Calculated properties

A neutral B atom on In's site in clean InP(001)-(2×4) in the mixed-dimer model (cell cross-section 2.77 nm² parallel to the surface) was studied in r2SCAN+rVV10 (remark: includes a rearrangement of the surface), where its Bader charge of the B atom (in the second atomic layer (a fourfold site next to one cation)) equals 0.44 e.